LDA predicts that Sn4SiC3 (Pmm2, No. 25) (under an applied pressure of 1.5 GPa) has a computed energy gap of 0.0 eV.
PBEsol+SOC predicts that InAlSb2 (R3m, No. 160) (-2% axial strain in the [0001] direction) (remark: doubtful: the gap is so narrow that the bands may be crossed or inverted) has a computed energy gap of 0.0 eV.
r²SCAN predicts that HfTa2NbC4 (R3m) has a computed energy gap of 0.0 eV.
HSE06@PBE predicts that K4GeCS6 (P-62m, No. 189) has a computed energy gap of 2.6 eV.
PBEsol predicts that BaCoOSe (Cmcm, No. 63) ((001) plane strained biaxially by +2.4%) has a computed energy gap of 0.0 eV.
LDA predicts that hafnium tetrachloride (HfCl4) (P2/c, No. 13) (+1% axial strain in the [001] direction) has a computed energy gap of 3.7 eV.
rev-vdW-DF2 gives SnWS2Se2 (P2/m, No. 10) (under an applied pressure of 1 GPa) a computed energy gap of 0.0 eV.
PBE gives Cd2MoC2 (Imm2, No. 44) a computed energy gap of 0.0 eV.
HSE06@PBE predicts that In2GaAl3P2N4 (P1, No. 1) (+3.6% biaxial strain parallel to (001), zero out-of-plane strain) has a computed energy gap of 1.8 eV.
HSEsol gives SbFeO3 (P4mm, No. 99) a computed energy gap of 2.6 eV.
HSE03 predicts that a sheet of WSe2 has a computed energy gap of 0.0 eV.
SCAN predicts that SnSi4C5 (P3m1, No. 156) has a computed energy gap of 1.2 eV.
AM05 gives PtPd4 (R-3m, No. 166) (+2% uniaxial deformation along [0001], cell otherwise fixed) a computed energy gap of 0.0 eV.
PBE0@PBE gives LiAg7O4 (C2/m, No. 12) a computed energy gap of 2.2 eV.
vdW-DF-cx gives CrPtS4 (P2/m, No. 10) a computed energy gap of 0.0 eV.
HSE06 gives K2Li8TaNbO10 (P1, No. 1) a computed energy gap of 5.7 eV.